DFT results

| Formula | System | Method | Mean length of the bonds involved in the stretch [Å] | Interatomic force constant along the bond axis, from the Cartesian Hessian [eV/Å²] | H···Cl hydrogen-bond length [Å] |
|---|---|---|---|---|---|
| α-cristobalite SiO2(101) with a single-silanol density of 4.9 nm⁻² | band of the O-H stretch of hydrogen-bonded OH bonded to Si (one mode per cell) at the reacting site before the step O-HfCl3* + iPrOH → O-HfCl2(OiPr)* + HCl (earlier: HfCl4 binds at O-H and loses Cl as HCl), cell covering 1.6 square nanometres | r2SCAN+rVV10 | 0.969 | 45.3 | 2.26 |